{"formula": "orthorhombic PdAu(1 0 0)", "sg": "Pmma, No. 51", "case": "9.3 Å film", "xc": "r2SCAN+SOC", "density of states within about 0.2 eV of the Fermi level [states/eV per atom]": 0.782}